[HSE06 hybrid DFT] interface-adjacent O vacancy in the SiO2/4H-SiC(11-20) heterostructure, d = 0.6 Å from interface 2 into a-SiO2, first shell 1 C / 1 Si (remark: one site in one model; this method missed its lab check): isotropic C-13 hyperfine coupling of the atom with the most spin at charge state +1 = 100.9 MHz